MS2 gives MgZrO3 (P4mm) (on the lattice of MgTiO3) (remark: doubtful) a harmonic mean of the directional hole effective masses of 1.332 m0.
DFT-HSE06 gives Cd2Hg2S3Se (Pm) an a-axis lattice constant of 5.975 angstrom, a b-axis lattice constant of 4.226 angstrom, a lattice parameter c of 8.442 angstrom, a calculated density of 6.240 g/cm3, a mean NN distance of 2.572 angstrom and a β angle of the conventional unit cell of 90.02 deg.
MS0 gives GdCo2Ge2 (I4/mmm) a magnetic moment per atom of 0.00 μB/atom.
vdW-DF gives MgSc2N (P63/mmc, hexagonal) (biaxially strained by -1.5% in the (0001) plane) a density of states within about 0.2 eV of the Fermi energy of 1.022 states/eV per atom.
HSE06+D3(BJ) predicts that C20H16Cl4Cu4N4 (P-1, triclinic) (remark: without LO-TO splitting) has an ω_max(Γ) of 3244 cm⁻¹.
r²SCAN+rVV10 gives Ge2As2Te5 (P-3m1, trigonal) (under uniaxial strain of +1% in the [0001] direction) an atomic volume of 27.7 Å³/atom.
rVV10 predicts that CuSF (C2/m, monoclinic) has a density of states within about 0.2 eV of the Fermi energy of 0.496 states/eV per atom.
DFT-PBEsol gives CrCu5 (Cm, monoclinic) a calculated density of 8.775 g/cm3, a mean NN distance of 2.476 angstrom, an a-axis lattice constant of 4.955 angstrom, a b-axis lattice constant of 8.415 angstrom, a lattice parameter c of 6.827 angstrom and a β angle of the conventional unit cell of 100.6 deg.